Computed values

Within r2SCAN+rVV10, Na3Sr3AlAs4 [P63mc] is found to have a density of states effective mass for electrons of 0.24 m0, a Nc at 300 K of 3e+18 cm⁻³, an energy of the next conduction band above the lowest one of 0.72 eV, a hole effective mass of 0.61 m0, a density of states effective mass of holes of 0.75 m0 and an effective density of states for holes at T = 300 K of 1.6e+19 cm⁻³.

Within r²SCAN, BiAl(PO4)2 [C2/m, no. 12] is found to have an effective electron mass in the c direction of 1.0 m0, a conduction-band effective mass along b of 1.5 m0 and an effective mass of electrons normal to the (100) plane of 3.5 m0.